Relaxed structures from a DFT study of W on Ga's site near the interface of amorphous Al2O3 on amorphous InGaZnO4

They can include metastable forms and reference structures, such as a clean host or a free molecule. Learned potentials proposed many of the starting structures, and made any amorphous part.

A periodic cell (Al104Ga39In40O316WZn40, charge +2, net moment 1 μB), relaxed in HSE06:
540
Lattice="11 11 0 -11 11 0 0 0 25.6374" pbc="T T T"
O -3.425 9.305 0.219
O 7.622 9.537 0.164
O 0.223 9.856 0.226
O 0.274 20.886 0.208
Ga -2.647 3.708 0.256
W -2.832 14.655 0.418
In 2.63 3.953 0.466
In 2.644 14.991 0.513
Zn 6.87 11.249 0.626
Zn 3.471 11.585 0.633
O -5.299 7.148 0.661
O 5.696 7.412 0.653
Zn -7.451 11.487 0.709
Zn -4.474 10.693 0.843
O -1.988 5.286 1.023
Ga -5.283 16.586 1.027
In -1.589 20.08 1.048
In -0.009 6.087 1.123
In -7.413 7.523 1.104
In 3.549 7.595 1.051
O 1.387 7.701 1.088
In -1.591 8.987 1.099
O -4.77 14.038 1.092
Ga 5.696 16.28 1.115
O 1.388 18.666 1.102
O 3.887 5.446 1.189
O 5.76 14.225 1.187
O -2.047 16.236 1.193
In -0.038 17.113 1.166
O 3.839 16.409 1.36
O -1.887 2.656 1.595
Zn 0.023 2.851 1.584
O -7.669 9.719 1.594
O 3.311 9.85 1.565
O -7.826 13.225 1.605
O 2.897 13.224 1.641
O 0.434 0.924 1.708
O 0.273 11.85 1.742
O -2.008 13.682 1.696
Zn 0.128 13.766 1.722
Zn -9.548 9.608 1.814
Zn 1.436 9.661 1.813
O 0.985 4.426 2.135
O -5.54 11.272 2.246
O 5.813 11.289 2.309
O 0.801 15.455 2.256
O -1.315 7.432 2.529
O 8.849 10.534 2.507
O -1.306 18.505 2.508
O -2.205 10.385 2.632
Ga -5.109 13.009 2.559
Ga 5.849 13.105 2.578
O -4.616 16.603 2.81
O -4.587 5.548 2.885
Zn -2.542 5.723 2.878
O 4.298 7.72 3.048
O -6.647 7.681 3.125
Ga 10.413 11.279 3.086
Zn -2.552 16.863 3.058
Ga -0.644 11.183 3.177
In 4.291 9.892 3.438
Ga -8.071 12.996 3.406
Zn -2.105 2.839 3.511
O 0.437 9.641 3.509
In -6.723 9.84 3.52
Ga 2.863 13.016 3.465
O 0.441 20.703 3.494
O 1.136 6.664 3.638
Zn -2.135 13.763 3.73
O 1.109 17.701 3.735
O -3.773 12.814 3.781
O 7.206 13.034 3.802
O -6.3 13.639 3.841
Ga 1.43 4.831 3.917
O 4.614 13.648 3.873
Ga -0.212 18.959 3.949
Ga -0.209 7.873 3.953
Zn -5.926 15.644 3.972
Zn 5 15.683 4.021
Ga 1.302 15.849 4.034
In 7.412 10.905 4.138
O -8.08 11.331 4.117
O 2.905 11.325 4.117
O -1.708 4.546 4.246
O 1.72 2.976 4.331
Zn 2.918 7.099 4.268
In -4.917 7.343 4.35
In 6.011 7.345 4.279
O -1.718 15.511 4.281
Zn 2.94 18.073 4.323
O -4.878 9.413 4.362
O 6.046 9.391 4.388
O 1.627 13.972 4.382
O -0.837 1.451 4.48
O 3.284 5.159 4.527
In -3.41 10.831 4.46
O -0.884 12.416 4.489
O 3.194 16.131 4.593
O -3.086 17.887 4.942
Zn 1.636 10.115 5.033
Zn -9.368 10.165 5.045
O -3.082 6.933 5.148
O 3.03 8.798 5.145
O -7.998 8.82 5.153
O 8.774 10.081 5.514
Ga -5.277 13.349 5.541
Ga 5.691 13.391 5.527
O -4.733 15.122 5.466
O 6.173 15.184 5.543
Zn 0.17 2.928 5.649
O -0.301 8.025 5.735
Zn 0.135 13.739 5.698
O -0.372 19.088 5.739
O 0.896 4.868 5.815
O -2.085 10.115 5.87
O 6.574 11.867 5.931
O 0.817 15.86 5.931
In -2.726 4.994 5.971
In -2.753 16.012 5.977
O -5.969 6.822 6.125
O 5.126 6.797 6.125
O -4.351 11.887 6.085
In 2.814 4.008 6.327
In 2.758 15 6.399
In 9.795 11.543 6.513
O -6.863 13.294 6.547
O 4.121 13.287 6.584
In -2.338 19.236 6.555
Zn 0.337 6.462 6.723
In -2.23 8.184 6.739
O -10.161 10.722 6.734
Zn 0.284 17.529 6.733
O 0.974 10.662 6.782
In 3.945 8.26 6.945
O -1.256 2.606 7.024
In -7.11 8.294 6.978
In -1.064 11.381 7.138
Zn -8.252 11.915 7.123
Zn 2.773 11.869 7.112
O -1.267 13.495 7.141
O 1.506 2.529 7.173
O 1.487 13.479 7.21
O 4.209 10.349 7.322
O -6.82 10.381 7.346
Zn -5.365 5.375 7.387
O -1.523 6.211 7.399
Zn -5.353 16.4 7.444
O -1.634 17.321 7.362
O 1.848 7.57 7.598
O 1.728 18.691 7.634
In 6.385 10.812 7.672
O -3.559 4.428 7.796
O 7.058 8.795 7.781
In -4.587 10.814 7.826
O -3.574 15.44 7.799
O -3.946 8.793 7.865
Ga 0.93 9.162 7.891
Ga 0.825 20.308 7.949
O 3.995 4.482 7.962
O 3.985 15.462 8.005
O 8.444 11.417 8.157
O -0.799 8.902 8.476
In 8.093 13.55 8.513
Ga -6.623 13.726 8.546
O -2.612 11.386 8.556
In -2.947 13.574 8.57
Ga 4.41 13.688 8.562
O -4.954 12.919 8.661
O 6.083 12.876 8.658
O -0.856 20.07 8.69
In 0.252 3.027 8.797
In 0.236 14.042 8.813
Zn -2.41 5.483 9.037
O 4.248 8.288 9.043
Zn -2.477 16.569 9.021
O -6.796 8.312 9.072
O 3.347 12.121 9.107
O -7.685 12.191 9.102
Ga -7.123 10.21 9.236
Ga 3.917 10.175 9.22
O -5.094 6.087 9.279
O 5.954 6.09 9.329
O -0.091 11.992 9.341
O 2.007 9.7 9.353
O -9.02 9.774 9.373
O -0.04 1.096 9.515
O -1.551 3.768 9.647
Zn 2.287 7.536 9.589
In 6.332 8.144 9.648
O -1.548 14.864 9.64
Zn 2.253 18.581 9.6
In -4.693 8.104 9.68
O 5.735 10.359 9.807
O -5.359 10.429 9.898
O 1.657 3.93 10.006
In 9.372 10.931 10.009
Zn 1.639 11.49 10.018
O 1.625 14.914 10.036
Ga -1.008 7.95 10.092
Zn -9.342 11.535 10.124
O -2.654 7.054 10.216
O -2.673 18.109 10.249
Ga -0.998 18.94 10.209
Ga 4.731 5.29 10.434
O 0.488 6.955 10.403
O -6.49 14.436 10.379
O 4.483 14.416 10.376
Ga 4.691 16.271 10.363
O 0.488 17.939 10.439
In -1.642 11.247 10.543
Zn 6.144 12.229 10.565
Zn -4.989 12.387 10.578
O 8.089 12.501 10.597
O -3.056 12.792 10.715
O 3.246 6.417 10.795
O 3.198 17.388 10.784
Ga 2.842 3.053 11.188
Ga 2.835 14.021 11.181
O -1.261 9.369 11.304
O -1.245 20.403 11.365
In 1.17 5.344 11.611
O 2.092 12.412 11.614
In -1.804 2.842 11.742
O -8.837 12.444 11.694
In -1.853 14.121 11.723
In 1.206 16.355 11.658
O -7.596 9.325 11.838
O 3.422 9.366 11.845
O -5.57 5.909 12.026
Zn -3.438 6.267 11.967
Ga -6.775 7.493 11.987
Ga 4.247 7.52 12.011
O -5.087 8.447 11.953
O 5.93 8.466 12.002
Zn -3.493 17.409 12.02
O 5.441 5.931 12.085
O 5.245 12.223 12.243
O -0.05 3.69 12.267
Zn -5.966 10.315 12.332
O -5.784 12.219 12.287
O -0.048 14.716 12.321
O -2.882 4.515 12.401
Zn 5.02 10.331 12.432
O 2.83 4.279 12.522
O -0.91 12.034 12.493
O -2.905 15.68 12.492
O 2.805 15.205 12.56
O -0.878 1.086 12.803
Ga 0.944 1.29 13.047
Ga 0.893 12.252 12.97
Ga -1.197 8.902 13.107
O -2.694 7.745 13.226
Ga -1.19 20.001 13.183
Ga -8.698 9.104 13.322
Ga 2.293 9.116 13.309
O -2.678 18.809 13.289
O 0.551 8.278 13.422
Zn 4.34 15.88 13.429
Zn 4.339 4.884 13.476
O 3.256 7.378 13.526
O 3.258 18.337 13.519
O 0.549 19.304 13.467
O 0.582 5.623 13.652
Ga -5.033 13.028 13.704
Ga 5.933 13.045 13.698
O 0.578 16.647 13.689
Ga -4.31 8.426 13.767
Ga 6.704 8.473 13.828
O -3.172 13.218 13.78
O 7.782 13.187 13.79
O -9.417 10.77 13.865
O 1.51 10.758 13.858
O -5.125 14.824 14.048
O 5.873 14.851 14.036
Al 0.066 4.002 14.054
Al -3.239 4.053 14.064
O -4.725 10.181 14.057
O 6.248 10.218 14.098
Al 0.049 15.026 14.12
Al -3.274 15.108 14.114
O 1.011 2.537 14.343
O 0.798 13.409 14.351
O -1.485 9.979 14.57
Al 0.653 6.992 14.658
O 9.507 9.97 14.694
Al 0.645 18.019 14.705
O -1.548 3.81 14.849
In -1.692 12.09 14.777
In 9.306 12.087 14.814
O -1.591 14.856 14.88
O -3.518 5.571 15.045
O -7.866 9.235 15.101
O 3.1 9.264 15.098
O -3.553 16.62 15.091
O -5.262 7.587 15.211
Al -7.348 7.503 15.326
Al 3.633 7.54 15.337
O 5.73 7.642 15.257
O 4.126 5.729 15.357
O -5.653 12.453 15.385
O 5.298 12.465 15.376
O 4.119 16.685 15.355
O -0.801 7.263 15.598
Al -9.017 10.478 15.589
Al 1.916 10.459 15.602
Al -4.804 10.92 15.657
Al 6.177 10.963 15.696
O -0.772 18.281 15.707
O 3.091 3.433 15.826
Al -5.171 5.661 15.8
O 1.974 6.797 15.759
O 3.044 14.384 15.805
O 1.987 17.777 15.784
Al -5.187 16.749 15.869
Al -2.354 6.502 16.049
O 0.666 15.257 16.029
Al 1.429 2.546 16.082
O 0.685 4.285 16.108
Al 2.458 5.074 16.098
Al -1.174 8.996 16.055
Al 1.372 13.512 16.077
Al 2.449 16.038 16.085
Al -2.354 17.538 16.064
O -3.169 11.334 16.206
O 7.808 11.358 16.244
Al -1.15 20.026 16.198
O -2.821 8.261 16.341
O -8.723 12.019 16.296
O 2.208 11.996 16.304
O 0.539 20.707 16.331
O 8.171 8.272 16.375
O 0.469 9.674 16.351
Al -6.378 13.793 16.385
Al 4.576 13.766 16.411
O -0.447 1.892 16.482
O -0.52 12.883 16.503
Al -1.157 3.598 16.668
Al -1.218 14.588 16.679
O -5.449 9.742 16.783
O 5.527 9.785 16.819
O -5.257 15.143 16.786
O 5.737 15.095 16.782
Al -4.494 8.197 16.915
Al 6.503 8.251 16.952
O -2.051 5.168 17.203
O 8.091 13.846 17.247
O -2.071 16.18 17.213
O -4.336 6.375 17.349
O -7.031 7.667 17.298
O 3.959 7.695 17.301
O -2.948 13.845 17.271
O -4.368 17.42 17.408
Al -3.717 4.354 17.608
Al -3.733 15.374 17.633
O -8.211 10.214 17.725
O 2.724 10.185 17.717
Al -6.784 9.311 17.841
Al -3.112 12.171 17.756
Al 7.889 12.199 17.789
O 2.537 5.236 17.867
Al 4.184 9.34 17.858
O 4.261 12.94 17.924
O -6.675 12.974 17.904
O 2.488 16.189 17.866
Al 1.053 20.645 18.019
O 1.567 2.594 18.055
Al 0.994 9.582 18.06
Al -8.32 12.092 18.118
Al 2.609 12.055 18.141
O 1.512 13.582 18.053
Al 2.701 17.875 18.287
Al 2.75 6.895 18.35
O -0.853 20.157 18.382
O -0.655 3.531 18.495
O -0.817 9.079 18.504
O -0.678 14.552 18.491
O 1.363 18.992 18.476
Al -0.096 1.807 18.607
Al 1.169 4.32 18.63
O 1.384 7.96 18.581
O -4.518 11.535 18.635
Al -0.145 12.792 18.613
O -4.296 8.477 18.703
O 6.727 8.533 18.732
O 6.474 11.584 18.666
O 9.329 11.851 18.743
Al 1.13 15.291 18.679
O -10.123 11.218 18.821
O 0.834 11.201 18.809
O -1.708 11.815 18.75
O 0.13 5.757 18.904
O 0.143 16.793 18.936
Al -3.802 6.771 19.139
Al -0.306 18.514 19.137
Al -1.532 5.058 19.202
Al -1.548 16.099 19.167
Al -3.788 17.833 19.155
O -3.551 4.765 19.326
O -2.062 6.84 19.339
Al -0.302 7.442 19.273
O -3.514 15.802 19.34
O -2.039 17.899 19.271
Al -5.859 12.546 19.431
Al 5.079 12.531 19.469
O -6.442 9.371 19.643
O 4.548 9.382 19.641
Al -1.518 10.284 19.601
Al 9.485 10.328 19.603
Al -4.619 9.97 19.765
Al 6.373 10.013 19.796
O -7.6 11.936 19.866
O 3.312 11.903 19.893
O 3.401 17.735 19.919
O 3.511 6.749 19.951
O 1.93 4.249 20.333
O -5.08 6.399 20.342
O 0.486 1.929 20.429
O 6.001 6.439 20.406
O 0.38 12.895 20.417
O 5.935 13.84 20.44
O -4.993 13.871 20.394
O 1.767 15.205 20.41
O -3 10.092 20.461
O 8.005 10.208 20.48
Al -6.199 7.756 20.72
Al 4.87 7.81 20.742
Al -10.029 11.216 20.698
Al 0.941 11.195 20.689
O -8.896 9.801 20.839
O 2.041 9.76 20.835
Al 6.124 15.641 20.767
Al -4.776 15.682 20.809
O -1.22 4.691 20.927
Al -7.229 10.524 20.902
O -5.355 11.403 20.893
O 5.554 11.389 20.896
O -1.223 15.791 20.893
O 0.094 18.701 20.859
O 0.114 7.459 21.001
O -0.575 10.325 21.042
Al 3.716 10.484 20.951
Al 2.861 16.467 21.032
O -0.553 21.392 21.041
Al 2.999 5.477 21.057
Al 1.352 2.999 21.451
O -4.853 8.796 21.477
O 6.21 8.845 21.456
Al 1.077 13.995 21.538
O 4.304 15.6 21.645
Al -0.087 17.061 21.571
O 4.423 4.581 21.684
Al 1.674 8.159 21.746
Al -4.384 12.774 21.697
Al 1.659 19.223 21.732
Al 0.089 5.752 21.784
Al 6.57 12.714 21.786
O -7.433 8.147 22.01
O 3.624 8.302 21.989
O 1.86 6.287 22.131
Al -3.369 9.498 22.069
Al 7.598 9.685 22.116
O 1.663 17.279 22.053
O 8.237 13.36 22.218
O -3.827 4.831 22.273
O -2.716 13.296 22.257
O -3.74 15.826 22.331
Al -2.127 4.181 22.362
Al -1.957 15.188 22.435
O 0.947 11.446 22.502
O -9.989 11.462 22.522
O -8.273 13.428 22.496
O 0.497 3.973 22.607
O 2.519 13.556 22.586
O -7.112 10.892 22.716
O -0.07 14.607 22.723
Al -0.389 10.148 22.812
O 3.801 11.02 22.751
Al -0.394 21.258 22.839
O -1.928 8.946 22.917
Al -6.823 14.331 22.911
Al 4.062 14.375 22.903
O -1.172 17.109 22.947
O 9.06 9.139 22.972
O 7.015 11.179 23.006
O -1.178 5.868 23.08
O -3.866 11.005 23.053
O -5.395 13.28 23.076
O 5.536 13.386 23.103
O 0.774 8.818 23.256
Al -8.511 11.819 23.292
Al 2.374 11.897 23.305
O 0.75 19.85 23.253
O 5.098 6.553 23.6
Al -6.869 7.876 23.631
Al 4.167 7.993 23.616
Al -5.603 10.759 23.632
Al -4.425 5.679 23.701
O -5.939 6.442 23.664
Al -1.696 7.377 23.749
Al 5.323 10.956 23.681
Al -2.566 12.21 23.666
Al -4.367 16.816 23.677
Al -1.698 18.535 23.742
Al 8.651 12.67 23.822
O -1.101 11.332 24.108
O 9.993 11.528 24.15
O -1.668 3.497 24.164
O -3.39 7.057 24.163
O -5.616 9.079 24.219
O 5.369 9.241 24.187
O -3.388 18.228 24.183
Al 0.121 3.896 24.289
Al -0.054 14.859 24.429
O -1.856 15.074 24.434
O 2.842 8.1 24.743
O -6.856 14.374 24.694
O 4.049 14.516 24.672
O 2.827 19.019 24.765
Al 1.035 8.37 24.99
O -8.82 11.496 24.955
O 2.018 11.617 24.967
O -3.449 13.043 24.954
Al -5.287 13.441 24.964
Al 5.703 13.692 25.017
Al 1.043 19.376 24.994
O -4.316 4.545 25.095
Al -4.453 8.076 25.12
Al 6.569 8.328 25.114
O 1.041 5.092 25.185
O -0.729 7.612 25.215
O -5.743 11.669 25.173
O 5.144 11.866 25.215
O 7.483 12.964 25.163
O -4.35 15.803 25.179
O 1.003 15.984 25.246
O -0.734 18.631 25.237
O 0.604 2.537 25.3
O 0.154 13.449 25.401
Al 0.453 0.717 25.463
Al 0.283 11.664 25.474
